| compound | case | theory | remark | result |
|---|---|---|---|---|
| isolated neutral Kr–Au diatomic system | head-on impact, CM-frame energies, lowest electronic state obtained | scalar-relativistic CCSD(T) | not checked against measurements | distance of closest approach at 1000 eV 0.707 Å; distance of closest approach at 3000 eV 0.517 Å |
| isolated neutral S–Cr diatomic system | head-on impact, CM-frame energies, lowest electronic state obtained | scalar-relativistic LDA | not checked against measurements | distance of closest approach at 1000 eV 0.4617 Å; distance of closest approach at 3000 eV 0.3045 Å |
| homonuclear pair of neutral gold atoms in isolation | head-on impact, CM-frame energies, lowest electronic state obtained | scalar-relativistic ωB97M-V | not checked against measurements | distance of closest approach at 1 eV 2.039 Å; distance of closest approach at 3 eV 1.950 Å; distance of closest approach at 10 eV 1.780 Å; distance of closest approach at 30 eV 1.565 Å; distance of closest approach at 100 eV 1.295 Å; distance of closest approach at 300 eV 1.041 Å |
| isolated neutral Ru–La diatomic system | head-on impact, CM-frame energies, lowest electronic state obtained | scalar-relativistic ωB97M-V | not checked against measurements | distance of closest approach at 1 eV 1.685 Å; distance of closest approach at 3 eV 1.646 Å; distance of closest approach at 10 eV 1.548 Å; distance of closest approach at 30 eV 1.398 Å; distance of closest approach at 100 eV 1.183 Å; distance of closest approach at 300 eV 0.965 Å |
| an isolated pair of neutral Mg and Ca atoms | lowest electronic state found, head-on collision, by centre-of-mass energy | scalar-relativistic PBE0 | not checked against measurements | distance of closest approach at 1000 eV 0.4175 Å; distance of closest approach at 3000 eV 0.2554 Å |
| isolated neutral Ti–Sr diatomic system | head-on impact, CM-frame energies, lowest electronic state obtained | scalar-relativistic ωB97M-V | not checked against measurements | distance of closest approach at 1000 eV 0.566 Å; distance of closest approach at 3000 eV 0.3891 Å |
| isolated neutral N–Kr diatomic system | head-on impact, CM-frame energies, lowest electronic state obtained | scalar-relativistic CCSD(T) | not checked against measurements | distance of closest approach at 1000 eV 0.4042 Å; distance of closest approach at 3000 eV 0.2563 Å |
| isolated neutral Ge–Os diatomic system | head-on impact, CM-frame energies, lowest electronic state obtained | scalar-relativistic Hartree-Fock | not checked against measurements; lacks spin-orbit coupling, which matters here | distance of closest approach at 1 eV 1.922 Å; distance of closest approach at 3 eV 1.827 Å; distance of closest approach at 10 eV 1.638 Å; distance of closest approach at 30 eV 1.412 Å; distance of closest approach at 100 eV 1.139 Å |
| an isolated pair of neutral Ca and Cs atoms | lowest electronic state found, head-on collision, by centre-of-mass energy | scalar-relativistic CCSD(T) | not checked against measurements | distance of closest approach at 1 eV 3.144 Å; distance of closest approach at 3 eV 2.492 Å; distance of closest approach at 30 eV 1.578 Å; distance of closest approach at 100 eV 1.193 Å; distance of closest approach at 300 eV 0.887 Å; distance of closest approach at 1000 eV 0.612 Å |
| an isolated pair of neutral P and Cl atoms | lowest electronic state found, head-on collision, by centre-of-mass energy | scalar-relativistic LDA | not checked against measurements | distance of closest approach at 1 eV 1.517 Å; distance of closest approach at 3 eV 1.465 Å; distance of closest approach at 10 eV 1.344 Å; distance of closest approach at 30 eV 1.171 Å; distance of closest approach at 100 eV 0.919 Å; distance of closest approach at 300 eV 0.648 Å |
| isolated neutral Na–Sc diatomic system | head-on impact, CM-frame energies, lowest electronic state obtained | scalar-relativistic ωB97M-V | not checked against measurements | distance of closest approach at 1000 eV 0.4088 Å; distance of closest approach at 3000 eV 0.2504 Å |
| isolated neutral Rh–Ir diatomic system | head-on impact, CM-frame energies, lowest electronic state obtained | scalar-relativistic r2SCAN | not checked against measurements; lacks spin-orbit coupling, which matters here | distance of closest approach at 1 eV 1.772 Å; distance of closest approach at 3 eV 1.712 Å; distance of closest approach at 10 eV 1.582 Å; distance of closest approach at 30 eV 1.407 Å; distance of closest approach at 100 eV 1.177 Å |
| an isolated pair of neutral N and Lu atoms | lowest electronic state found, head-on collision, by centre-of-mass energy | scalar-relativistic LDA | not checked against measurements | distance of closest approach at 1000 eV 0.4527 Å; distance of closest approach at 3000 eV 0.305 Å |
| homonuclear pair of neutral silver atoms in isolation | head-on impact, CM-frame energies, lowest electronic state obtained | scalar-relativistic PBE0 | not checked against measurements | distance of closest approach at 1000 eV 0.705 Å; distance of closest approach at 3000 eV 0.509 Å |
| isolated neutral Be–Ti diatomic system | head-on impact, CM-frame energies, lowest electronic state obtained | scalar-relativistic MP2 | not checked against measurements | distance of closest approach at 1 eV 1.804 Å; distance of closest approach at 3 eV 1.485 Å; distance of closest approach at 10 eV 1.148 Å; distance of closest approach at 30 eV 0.915 Å; distance of closest approach at 100 eV 0.678 Å; distance of closest approach at 300 eV 0.4596 Å |
| homonuclear pair of neutral phosphorus atoms in isolation | head-on impact, CM-frame energies, lowest electronic state obtained | scalar-relativistic r2SCAN | not checked against measurements | distance of closest approach at 1 eV 1.486 Å; distance of closest approach at 3 eV 1.442 Å; distance of closest approach at 10 eV 1.332 Å; distance of closest approach at 30 eV 1.158 Å; distance of closest approach at 100 eV 0.879 Å; distance of closest approach at 300 eV 0.627 Å |
| isolated neutral Ag–Os diatomic system | head-on impact, CM-frame energies, lowest electronic state obtained | scalar-relativistic PBE0 | not checked against measurements; lacks spin-orbit coupling, which matters here | distance of closest approach at 1 eV 2.062 Å; distance of closest approach at 3 eV 1.941 Å; distance of closest approach at 10 eV 1.727 Å; distance of closest approach at 30 eV 1.479 Å; distance of closest approach at 100 eV 1.206 Å |
| isolated neutral Te–Re diatomic system | head-on impact, CM-frame energies, lowest electronic state obtained | scalar-relativistic PBE0 | not checked against measurements; lacks spin-orbit coupling, which matters here | distance of closest approach at 1 eV 1.995 Å; distance of closest approach at 3 eV 1.917 Å; distance of closest approach at 10 eV 1.755 Å; distance of closest approach at 30 eV 1.542 Å; distance of closest approach at 100 eV 1.263 Å; distance of closest approach at 300 eV 1.005 Å |
| isolated neutral H–La diatomic system | head-on impact, CM-frame energies, lowest electronic state obtained | scalar-relativistic MP2 | not checked against measurements; less sure, as one determinant describes the pair poorly | distance of closest approach at 3000 eV 0.116 Å |
| isolated neutral Rh–Tl diatomic system | head-on impact, CM-frame energies, lowest electronic state obtained | scalar-relativistic MP2 | not checked against measurements; lacks spin-orbit coupling, which matters here; far from CCSD(T), as second order isn't enough | distance of closest approach at 1 eV 1.922 Å; distance of closest approach at 3 eV 1.859 Å; distance of closest approach at 10 eV 1.715 Å |
| isolated neutral Al–Ni diatomic system | head-on impact, CM-frame energies, lowest electronic state obtained | scalar-relativistic CCSD(T) | not checked against measurements | distance of closest approach at 3000 eV 0.2959 Å |
| isolated neutral Mo–Cd diatomic system | head-on impact, CM-frame energies, lowest electronic state obtained | scalar-relativistic CCSD(T) | not checked against measurements | distance of closest approach at 1000 eV 0.697 Å; distance of closest approach at 3000 eV 0.495 Å |
| isolated neutral Pd–Re diatomic system | head-on impact, CM-frame energies, lowest electronic state obtained | scalar-relativistic r2SCAN | not checked against measurements; lacks spin-orbit coupling, which matters here | distance of closest approach at 1 eV 1.861 Å; distance of closest approach at 3 eV 1.784 Å; distance of closest approach at 10 eV 1.629 Å; distance of closest approach at 30 eV 1.423 Å; distance of closest approach at 100 eV 1.180 Å |
| an isolated pair of neutral Hf and Au atoms | lowest electronic state found, head-on collision, by centre-of-mass energy | scalar-relativistic CCSD(T) | not checked against measurements; lacks spin-orbit coupling, which matters here; less sure, as one determinant describes the pair poorly | distance of closest approach at 30 eV 1.492 Å |